Computed values

With r2SCAN, we obtain for TiAl3Co2Cu4 (Amm2) a volume per atom of 12.2 Å³ per atom.
Calculations on CaPt3Al2 (P6/mmm) with SevenNet-0 (machine-learned potential) yield a volume per atom of 18.1 Å³ per atom.
Calculations on SnWMoS6 (Cm) with MACE-MPA-0+D3(BJ) (machine-learned potential) yield a volume per atom of 19.5 Å³ per atom.
With SevenNet-l3i5+D3(BJ) (machine-learned potential), we obtain for BaPb3O4 (Pm) a volume per atom of 19.8 Å³ per atom.
Calculations on V2FeCoPtNi3 (Imm2) with MACE-MPA-0 (machine-learned potential) yield a volume per atom of 12.2 Å³ per atom.
With rVV10, we obtain for YHSe2 (P21/m) a volume per atom of 24.4 Å³ per atom.
Calculations on TaNb3W5 (Imm2) with r2SCAN+D3(BJ)-ATM yield a volume per atom of 16.6 Å³ per atom.
Calculations on ordered Fe5Co6Al0.5In0.5 (C2/m) with r2SCAN yield a volume per atom of 11.8 Å³ per atom.